DFT results

## Sr2RhVO6 [Fm-3m, cubic]
PBE+U results
enthalpy of formation: -2.5 eV atom⁻¹

## InGa3Te4 [P3m1, trigonal]
PBE+D3(BJ) results
enthalpy of formation: -0.3 eV atom⁻¹

## Sc7AlN8 [Fmm2, orthorhombic]
r2SCAN results
enthalpy of formation: -2.0 eV atom⁻¹

## Rb3Cl2Br [P-6m2]
PBE+D3(BJ) results
enthalpy of formation: -2.2 eV atom⁻¹